Relaxed structures from a DFT study of these cases:
- H in place of one Si atom in the top plane of the Si-terminated IrSi(011) surface; axes b < a < c, H sits at the side of the vacancy
- H in place of one Si atom 1.5 Å below the Si-terminated IrSi(011) surface; axes b < a < c, H sits at the side of the vacancy
- H in place of one Si atom 2.7 Å below the Si-terminated IrSi(011) surface; axes b < a < c
- H in place of one Si atom 4.5 Å below the Si-terminated IrSi(011) surface; axes b < a < c, H sits at the side of the vacancy

They can include metastable forms, forms that only their symmetry keeps from distorting, and reference structures, such as a clean host or a free molecule. Many lattices were held, and may come from another functional. Learned potentials proposed many of the starting structures, and made any amorphous part.

A slab (1 H, 32 Ir and 31 Si atoms), relaxed in rev-vdW-DF2 with the first 20 atoms held:
64
Lattice="9.0045 0 0 -2.1388 8.7468 0 0 0 24.1" pbc="T T F"
Si 1.628 0.965 5.5
Si 7.384 2.563 5.5
Si 5.061 5.339 5.5
Si 1.812 6.936 5.5
Ir 3.87 0.513 6.288
Ir 8.356 0.492 6.288
Ir 2.784 4.865 6.288
Ir 7.303 4.887 6.288
Ir 0.675 2.987 6.55
Ir 5.194 3.008 6.55
Ir -0.377 7.381 6.55
Ir 4.108 7.36 6.55
Si 6.166 0.937 7.338
Si 2.918 2.535 7.338
Si 0.594 5.311 7.338
Si 6.351 6.908 7.338
Si 2.835 0.018 8.418
Si 8.591 1.615 8.418
Si 6.268 4.391 8.418
Si 3.02 5.989 8.418
Ir -0.474 3.927 9.242
Ir 3.998 3.912 9.233
Ir -1.573 8.289 9.246
Ir 2.965 8.301 9.242
Ir 6.418 2.062 9.44
Ir 1.886 2.021 9.477
Ir 0.855 6.43 9.49
Ir 5.321 6.412 9.475
Si 4.156 1.586 10.192
Si 1.786 4.328 10.244
Si -1.415 5.972 10.21
Si 7.37 0.001 10.264
Si 7.434 3.482 11.336
Si 4.146 5.14 11.317
Si 1.852 7.876 11.34
Si 0.729 0.701 11.351
Ir 5.13 3.036 12.017
Ir 3.023 1.154 12.246
Ir 0.652 3.024 12.184
Ir 6.437 5.532 12.238
Ir -0.418 7.379 12.162
Ir 4.077 7.44 12.162
Ir 1.941 5.567 12.31
Ir 7.542 1.185 12.36
Si 2.948 3.463 13.021
Si 6.387 7.846 13.102
Si 5.249 0.765 13.186
Si -0.358 5.02 13.17
Si 5.419 4.136 14.197
Si 3.004 6.863 14.28
Si -0.079 8.544 14.262
Si -0.339 2.594 14.465
Ir 1.958 2.081 14.787
Ir 0.711 6.399 14.885
Ir 5.347 6.513 14.858
Ir 3.239 4.544 15.022
Ir 6.349 2.008 15.053
Ir 8.829 0.233 15.154
Ir 7.534 4.54 15.199
Ir 4.264 0.167 15.285
Si 4.114 2.535 15.847
Si -1.438 6.865 15.802
Si 4.387 8.458 15.801
H 1.141 6.087 16.405

A slab (1 H, 32 Ir and 31 Si atoms), relaxed in rev-vdW-DF2 with the first 20 atoms held:
64
Lattice="9.0045 0 0 -2.1388 8.7468 0 0 0 24.1" pbc="T T F"
Si 1.628 0.965 5.5
Si 7.384 2.563 5.5
Si 5.061 5.339 5.5
Si 1.812 6.936 5.5
Ir 3.87 0.513 6.288
Ir 8.356 0.492 6.288
Ir 2.784 4.865 6.288
Ir 7.303 4.887 6.288
Ir 0.675 2.987 6.55
Ir 5.194 3.008 6.55
Ir -0.377 7.381 6.55
Ir 4.108 7.36 6.55
Si 6.166 0.937 7.338
Si 2.918 2.535 7.338
Si 0.594 5.311 7.338
Si 6.351 6.908 7.338
Si 2.835 0.018 8.418
Si 8.591 1.615 8.418
Si 6.268 4.391 8.418
Si 3.02 5.989 8.418
Ir -0.475 3.929 9.24
Ir 3.998 3.909 9.236
Ir -1.574 8.287 9.245
Ir 2.959 8.303 9.239
Ir 6.417 2.063 9.445
Ir 1.883 2.025 9.47
Ir 0.857 6.432 9.479
Ir 5.318 6.41 9.474
Si 4.15 1.586 10.203
Si 1.787 4.331 10.247
Si -1.411 5.971 10.2
Si 5.227 8.743 10.26
Si 0.732 0.721 11.348
Si 7.438 3.485 11.341
Si 4.146 5.129 11.322
Si 1.858 7.877 11.344
Ir 5.132 3.042 12.038
Ir -0.436 7.399 12.101
Ir 0.651 3.027 12.189
Ir 6.438 5.54 12.222
Ir 4.079 7.427 12.166
Ir 3.035 1.153 12.266
Ir 7.541 1.182 12.347
Ir 1.946 5.557 12.312
Si 2.956 3.471 13.061
Si 6.393 7.848 13.107
Si 5.26 0.747 13.19
Si -0.36 5.041 13.188
Si 5.489 4.12 14.205
Si 3.025 6.829 14.298
Si -0.067 8.489 14.26
Si -0.301 2.563 14.457
Ir 2.015 2.06 14.841
Ir 0.723 6.369 14.892
Ir 5.385 6.476 14.863
Ir 6.397 1.979 15.055
Ir 3.252 4.548 15.108
Ir 8.849 0.203 15.166
Ir 7.585 4.507 15.239
Ir 4.294 0.125 15.288
H 1.752 3.764 15.576
Si 4.203 2.497 15.84
Si 4.419 8.427 15.807
Si -1.374 6.847 15.866

A slab (1 H, 32 Ir and 31 Si atoms), relaxed in rev-vdW-DF2 with the first 20 atoms held:
64
Lattice="9.0045 0 0 -2.1388 8.7468 0 0 0 24.1" pbc="T T F"
Si 1.628 0.965 5.5
Si 7.384 2.563 5.5
Si 5.061 5.339 5.5
Si 1.812 6.936 5.5
Ir 3.87 0.513 6.288
Ir 8.356 0.492 6.288
Ir 2.784 4.865 6.288
Ir 7.303 4.887 6.288
Ir 0.675 2.987 6.55
Ir 5.194 3.008 6.55
Ir -0.377 7.381 6.55
Ir 4.108 7.36 6.55
Si 6.166 0.937 7.338
Si 2.918 2.535 7.338
Si 0.594 5.311 7.338
Si 6.351 6.908 7.338
Si 2.835 0.018 8.418
Si 8.591 1.615 8.418
Si 6.268 4.391 8.418
Si 3.02 5.989 8.418
Ir 4.002 3.892 9.221
Ir -1.571 8.277 9.243
Ir -0.491 3.934 9.256
Ir 2.944 8.31 9.25
Ir 5.315 6.397 9.439
Ir 1.88 2.005 9.47
Ir 6.411 2.064 9.46
Ir 0.848 6.425 9.484
Si 4.142 1.602 10.237
Si 1.797 4.307 10.194
Si 5.245 8.721 10.207
Si -1.438 5.988 10.272
Si 7.409 3.474 11.342
Si 4.181 5.065 11.314
Si 1.788 7.859 11.349
Si 0.731 0.651 11.397
Ir 4.054 7.413 12.007
Ir 0.647 2.998 12.147
Ir 5.144 2.998 12.143
Ir 2.982 1.13 12.249
Ir 1.956 5.531 12.218
Ir -0.445 7.324 12.181
Ir 7.513 1.13 12.292
Ir 6.415 5.509 12.33
Si 5.203 0.655 13.097
Si 2.939 3.465 13.095
Si -0.318 5.038 13.08
Si 6.375 7.848 13.181
Si 3.169 6.809 14.173
Si -0.426 2.447 14.252
Si 5.457 4.16 14.304
Ir 0.879 6.324 14.784
Ir 6.309 1.965 14.876
Ir 1.881 2.117 14.932
Ir 5.412 6.478 15.039
Ir 4.234 0.016 15.156
Ir 7.712 4.536 15.169
Ir 3.255 4.571 15.176
Ir 8.755 0.247 15.279
Si -1.223 6.996 15.473
Si 4.138 2.408 15.728
Si 0.952 4.121 15.776
Si 4.319 8.458 15.82
H 1.367 0.701 15.881

A slab (1 H, 32 Ir and 31 Si atoms), relaxed in rev-vdW-DF2 with the first 20 atoms held:
64
Lattice="9.0045 0 0 -2.1388 8.7468 0 0 0 24.1" pbc="T T F"
Si 1.628 0.965 5.5
Si 7.384 2.563 5.5
Si 5.061 5.339 5.5
Si 1.812 6.936 5.5
Ir 3.87 0.513 6.288
Ir 8.356 0.492 6.288
Ir 2.784 4.865 6.288
Ir 7.303 4.887 6.288
Ir 0.675 2.987 6.55
Ir 5.194 3.008 6.55
Ir -0.377 7.381 6.55
Ir 4.108 7.36 6.55
Si 6.166 0.937 7.338
Si 2.918 2.535 7.338
Si 0.594 5.311 7.338
Si 6.351 6.908 7.338
Si 2.835 0.018 8.418
Si 8.591 1.615 8.418
Si 6.268 4.391 8.418
Si 3.02 5.989 8.418
Ir 4.001 3.891 9.222
Ir -1.575 8.272 9.224
Ir -0.49 3.937 9.251
Ir 2.937 8.307 9.261
Ir 1.877 2.014 9.442
Ir 5.313 6.387 9.438
Ir 6.408 2.057 9.478
Ir 0.842 6.43 9.464
Si 1.812 4.332 10.207
Si 5.242 8.701 10.191
Si 4.12 1.598 10.255
Si -1.434 5.993 10.27
Si 7.383 3.478 11.333
Si 4.183 5.043 11.332
Si 0.746 0.649 11.372
Si 1.803 7.831 11.366
Ir 0.638 3.018 12.029
Ir 4.069 7.406 12.021
Ir 7.519 1.139 12.249
Ir 5.137 2.989 12.17
Ir -0.437 7.313 12.17
Ir 2.998 1.105 12.285
Ir 1.992 5.497 12.285
Ir 6.434 5.494 12.335
Si 5.221 0.634 13.142
Si -0.275 5.036 13.097
Si 2.901 3.393 13.19
Si 6.368 7.832 13.16
Si -0.283 2.412 14.195
Si 3.251 6.762 14.192
Si 5.538 4.109 14.311
Ir 6.423 1.937 14.859
Ir 0.966 6.31 14.895
Ir 1.971 2.021 15.069
Ir 5.489 6.411 15.064
Ir 8.89 0.204 15.187
Ir 3.356 4.523 15.235
Ir 7.801 4.483 15.169
Ir 2.297 8.741 15.332
Si -1.182 6.941 15.493
Si 1.042 4.061 15.749
Si 4.245 2.371 15.76
Si 4.531 8.449 15.834
H 1.166 7.611 16.12

A slab (1 H, 32 Ir and 31 Si atoms), relaxed in rev-vdW-DF2 with the first 20 atoms held:
64
Lattice="9.0045 0 0 -2.1388 8.7468 0 0 0 24.1" pbc="T T F"
Si 1.628 0.965 5.5
Si 7.384 2.563 5.5
Si 5.061 5.339 5.5
Si 1.812 6.936 5.5
Ir 3.87 0.513 6.288
Ir 8.356 0.492 6.288
Ir 2.784 4.865 6.288
Ir 7.303 4.887 6.288
Ir 0.675 2.987 6.55
Ir 5.194 3.008 6.55
Ir -0.377 7.381 6.55
Ir 4.108 7.36 6.55
Si 6.166 0.937 7.338
Si 2.918 2.535 7.338
Si 0.594 5.311 7.338
Si 6.351 6.908 7.338
Si 2.835 0.018 8.418
Si 8.591 1.615 8.418
Si 6.268 4.391 8.418
Si 3.02 5.989 8.418
Ir -1.573 8.272 9.247
Ir 2.968 8.316 9.219
Ir -0.462 3.92 9.28
Ir 3.994 3.902 9.265
Ir 5.305 6.397 9.438
Ir 1.878 2.019 9.482
Ir 6.416 2.081 9.459
Ir 0.852 6.422 9.475
Si 4.172 1.613 10.166
Si -1.444 5.948 10.19
Si 5.244 8.739 10.206
Si 1.81 4.331 10.289
Si 0.685 0.781 11.333
Si 1.784 7.877 11.29
Si 7.382 3.477 11.36
Si 4.109 5.109 11.376
Ir -0.512 7.444 12.003
Ir 4.05 7.472 11.974
Ir 0.598 3.096 12.112
Ir 3.006 1.168 12.173
Ir 5.088 3.093 12.19
Ir 7.5 1.177 12.324
Ir 6.439 5.533 12.253
Ir 1.9 5.654 12.282
H 3.312 2.857 12.629
Si 5.251 0.701 13.132
Si -0.33 5.107 13.193
Si 6.325 7.81 13.162
Si 3.274 6.764 14.174
Si -0.015 8.284 14.202
Si -0.291 2.297 14.28
Si 5.778 4.031 14.308
Ir 3.376 4.355 14.379
Ir 2.055 1.889 14.649
Ir 1.018 6.226 15.028
Ir 5.527 6.309 15.004
Ir 6.507 1.854 15.11
Ir 4.375 0.003 15.192
Ir 8.952 0.041 15.254
Ir 7.922 4.38 15.342
Si 4.216 2.417 15.518
Si 1.271 3.913 15.533
Si -1.191 6.726 15.841
Si 4.499 8.313 15.821

A slab (1 H, 32 Ir and 31 Si atoms), relaxed in rev-vdW-DF2 with the first 20 atoms held:
64
Lattice="9.0045 0 0 -2.1388 8.7468 0 0 0 24.1" pbc="T T F"
Si 1.628 0.965 5.5
Si 7.384 2.563 5.5
Si 5.061 5.339 5.5
Si 1.812 6.936 5.5
Ir 3.87 0.513 6.288
Ir 8.356 0.492 6.288
Ir 2.784 4.865 6.288
Ir 7.303 4.887 6.288
Ir 0.675 2.987 6.55
Ir 5.194 3.008 6.55
Ir -0.377 7.381 6.55
Ir 4.108 7.36 6.55
Si 6.166 0.937 7.338
Si 2.918 2.535 7.338
Si 0.594 5.311 7.338
Si 6.351 6.908 7.338
Si 2.835 0.018 8.418
Si 8.591 1.615 8.418
Si 6.268 4.391 8.418
Si 3.02 5.989 8.418
Ir 2.971 8.317 9.219
Ir -0.46 3.922 9.278
Ir 3.991 3.902 9.274
Ir -1.575 8.272 9.25
Ir 5.302 6.397 9.439
Ir 1.876 2.02 9.48
Ir 6.415 2.082 9.45
Ir 0.853 6.427 9.471
Si 4.171 1.618 10.179
Si -1.444 5.947 10.18
Si 5.244 8.743 10.208
Si 1.809 4.329 10.283
Si 0.704 0.788 11.336
Si 7.349 3.481 11.348
Si 1.771 7.895 11.289
Si 4.094 5.108 11.39
Ir -0.531 7.431 11.998
Ir 4.043 7.482 11.971
Ir 0.571 3.111 12.083
Ir 3.042 1.147 12.178
Ir 5.086 3.079 12.15
Ir 6.417 5.538 12.236
Ir 7.505 1.183 12.327
Ir 1.887 5.673 12.259
Si 5.254 0.737 13.133
Si 6.32 7.817 13.142
Si -0.339 5.124 13.183
H 2.6 3.109 13.358
Si 3.244 6.792 14.167
Si -0.019 8.322 14.184
Si -0.316 2.348 14.272
Si 5.774 4.042 14.26
Ir 3.373 4.365 14.341
Ir 2.024 1.944 14.642
Ir 1.003 6.242 15.018
Ir 5.505 6.33 14.981
Ir 6.501 1.883 15.128
Ir 4.359 0.04 15.185
Ir 8.939 0.072 15.219
Ir 7.895 4.415 15.331
Si 4.219 2.453 15.525
Si 1.247 3.951 15.625
Si -1.209 6.764 15.817
Si 4.483 8.332 15.807

A slab (1 H, 32 Ir and 31 Si atoms), relaxed in rev-vdW-DF2 with the first 20 atoms held:
64
Lattice="9.0045 0 0 -2.1388 8.7468 0 0 0 24.1" pbc="T T F"
Si 1.628 0.965 5.5
Si 7.384 2.563 5.5
Si 5.061 5.339 5.5
Si 1.812 6.936 5.5
Ir 3.87 0.513 6.288
Ir 8.356 0.492 6.288
Ir 2.784 4.865 6.288
Ir 7.303 4.887 6.288
Ir 0.675 2.987 6.55
Ir 5.194 3.008 6.55
Ir -0.377 7.381 6.55
Ir 4.108 7.36 6.55
Si 6.166 0.937 7.338
Si 2.918 2.535 7.338
Si 0.594 5.311 7.338
Si 6.351 6.908 7.338
Si 2.835 0.018 8.418
Si 8.591 1.615 8.418
Si 6.268 4.391 8.418
Si 3.02 5.989 8.418
Ir 3.99 3.902 9.238
Ir -1.584 8.244 9.204
Ir -0.47 3.928 9.258
Ir 2.984 8.313 9.264
Ir 1.848 2.006 9.386
Ir 0.837 6.454 9.438
Ir 6.404 2.076 9.463
Ir 5.277 6.409 9.45
Si -1.443 5.982 10.142
Si 7.452 0.007 10.22
Si 4.099 1.598 10.167
Si 1.769 4.32 10.179
Si 7.283 3.572 11.291
Si 4.044 5.219 11.278
Si 1.708 7.95 11.274
H 0.157 1.483 11.698
Ir -0.585 7.474 11.893
Ir 0.525 3.139 12.048
Ir 4.981 3.13 11.97
Ir 3.952 7.53 12.055
Ir 2.894 1.198 12.203
Ir 7.373 1.288 12.242
Ir 1.85 5.637 12.216
Ir 6.322 5.606 12.166
Si 6.31 7.973 12.906
Si 2.812 3.528 13.01
Si 5.122 0.855 13.069
Si -0.428 5.26 13.052
Si -0.284 8.604 14.073
Si -0.554 2.605 14.209
Si 5.298 4.226 14.158
Si 2.883 6.954 14.197
Ir 5.219 6.588 14.707
Ir 1.774 2.196 14.773
Ir 6.2 2.095 14.95
Ir 0.632 6.475 14.921
Ir 8.629 0.321 14.985
Ir 3.066 4.681 15.047
Ir 4.074 0.254 15.099
Ir 7.515 4.647 15.098
Si 4.005 2.61 15.708
Si 0.78 4.19 15.702
Si -1.563 7.017 15.667
Si 4.215 8.543 15.687
